Compound, Symmetry, Case, Functional, Remark, Interatomic separation r(Cd-C) for the 4 C atoms closest to Cd [Å], Stretching force constant between cadmium and each of its 4 nearest carbon atoms [eV/Å²]
3C-SiC, F-43m, "Cd on Si's site, charge -2", HSE06, "from a small supercell, whose images affect the defect strongly", 2.14, 9.4